Computed values

Compound & Symmetry & System & Functional & Remark & Result \\
\hline
Zn$_5$S$_3$Te$_2$ & C2, monoclinic & (100)-oriented surface, d$_{slab}$ = 4.5 Å & DFT (PBEsol) & - & E$_{vac}$ − E$_{VBM}$ 5.90 eV \\
ZrTiSi2O8 & P1 & - & HSE06 hybrid DFT & - & calculated E$_{gap}$ 6.02 eV \\
tantalum niobium nitride TaNb$_2$N$_3$ & P2$_1$/m, monoclinic & - & r2SCAN meta-GGA & - & average DOS within approximately ±0.4 eV of the Fermi level 0.390 states/eV per atom \\
intermetallic MgSc$_7$ & P$\bar{6}$m2, hexagonal & - & DFT-LDA & - & calculated E$_{gap}$ 0.00 eV \\
PbCdSeTe & R3m, rhombohedral & (11$\bar{2}$0)-oriented surface, d$_{slab}$ = 4.3 Å & DFT (PBEsol) & - & EA 3.62 eV \\
B2 MgSc & Pm-3m & neutral Mg-on-Sc antisite, 32-atom cell & r2SCAN+D3(BJ)-ATM & - & average DOS within approximately ±0.4 eV of the Fermi level 0.961 states/eV per atom \\
Sb$_2$SeTe$_2$ & R3m, rhombohedral & nanosheet, 1L & vdW-DF-C09 & doubtful & EA 4.83 eV \\
Al$_3$V$_3$C$_4$O$_4$ & Pm, monoclinic & - & DFT (PBE) & - & average DOS within approximately ±0.4 eV of the Fermi level 0.307 states/eV per atom; spin polarization near the Fermi level 58.67 %; largest single-site spin moment (m$_{max}$) 0.926 μ_B \\